Computed values

crystal, case, method, remark, "E_B(Hf 4f7/2) (adsorbate-free surface E_vac = 0, calibrated to one experimental line) [eV]"
fluorinated (001) surface of monoclinic HfO₂ with a bridging F coverage of 7.6 nm⁻², "surface Hf atom (bonded to 4 O and 2 F, and to F of the adsorbate; 0.9 Å below the adsorbate-free surface's top heavy atom) beside intact adsorbed SiF4, coverage 0.95 per nm²", r²SCAN ΔSCF on r²SCAN+rVV10 geometries, "its lab check passed, but had no case like this; one of several forms of this termination; the surface is metastable, as it has a lower form; its calibration, in a metal, may not carry over; at best metastable, as a reacted form is lower; less sure for a transition metal in a compound", 22.96